Computed values

InGaZnO4 with an amorphous structure, O vacancy (charge +1; the missing O was bonded to 3 In; nearest metals In at 1.9 Å, In at 2.0 Å, In at 2.2 Å, Zn at 3.1 Å and In at 3.2 Å) | r2SCAN meta-GGA (remark: not checked against measurements; a learned potential made the glass; it may ionize in a larger cell; this form is never the stable one in HSE06) | In, Ga and H hyperfine-induced ESR width (SD of the full spectrum about its centre): 296.6 mT | second-moment width √M2 of the full In, Ga and H ESR hyperfine envelope omitting the nucleus with the largest share of M2: 48.2 mT | spin-density participation ratio normalised to a cell of about 170 atoms: 0.059
amorphous multicomponent oxide with In, Ga and Zn cations in a mole ratio of 1:2:1, O vacancy (charge +1; the missing O was bonded to 1 In and 2 Ga; nearest metals Ga at 1.7 Å, In at 1.8 Å, Ga at 2.8 Å, Zn at 3.3 Å and Ga at 3.4 Å) | LAK on r2SCAN geometries (remark: not checked against measurements; a learned potential made the glass; this form is never the stable one in HSE06) | In, Ga and H hyperfine-induced ESR width (SD of the full spectrum about its centre): 225.8 mT | second-moment width √M2 of the full In, Ga and H ESR hyperfine envelope omitting the nucleus with the largest share of M2: 47.9 mT | spin-density participation ratio normalised to a cell of about 170 atoms: 0.049
amorphous multicomponent oxide with In, Ga and Zn cations in a mole ratio of 1:1:2, O vacancy (charge +1; the missing O was bonded to 1 In and 2 Zn; nearest metals Zn at 2.0 Å, Zn at 2.3 Å, In at 2.3 Å, Ga at 3.3 Å and Ga at 3.5 Å) | HSE06 on r2SCAN geometries (remark: not checked against measurements; a learned potential made the glass; it may ionize in a larger cell; this form is never the stable one in HSE06) | In, Ga and H hyperfine-induced ESR width (SD of the full spectrum about its centre): 268.3 mT | second-moment width √M2 of the full In, Ga and H ESR hyperfine envelope omitting the nucleus with the largest share of M2: 29.6 mT | spin-density participation ratio normalised to a cell of about 160 atoms: 0.068
amorphous multicomponent oxide with In, Ga and Zn cations in a mole ratio of 1:3:6, O vacancy holding one H (charge 0; as H on metal; the missing O was bonded to 1 Ga and 2 Zn; nearest metals Ga at 1.7 Å, Zn at 1.8 Å, Zn at 2.2 Å, Zn at 2.6 Å and Ga at 3.2 Å) | HSE06 on r2SCAN geometries (remark: not checked against measurements; a learned potential made the glass; this form is never the stable one in HSE06) | In, Ga and H hyperfine-induced ESR width (SD of the full spectrum about its centre): 94.1 mT | second-moment width √M2 of the full In, Ga and H ESR hyperfine envelope omitting the nucleus with the largest share of M2: 10.4 mT | spin-density participation ratio normalised to a cell of about 150 atoms: 0.038